DFT results

* LiLuNiPb in F-43m, +1% biaxial strain in the (001) plane: LDA calculated band gap 0.26 eV